Computed values

[MACE-MPA-0 (machine-learned potential)] MgZn2Te3 (space group P63mc), on the lattice of CdZn2Te3 (remark: without LO-TO splitting): top zone-centre optical mode = 253 cm^-1
[rev-vdW-DF2] In₂AlSb₃ (space group I4̄m2) (remark: without LO-TO splitting): top zone-centre optical mode = 295 cm^-1
[PET-OMat-S+D3(BJ) (machine-learned potential)] MgCd₂ZnTe₄ (space group P3m1) (remark: without LO-TO splitting): top zone-centre optical mode = 276 cm^-1
[LDA] GaAl3O6 (space group R3) (remark: without LO-TO splitting): top zone-centre optical mode = 736 cm^-1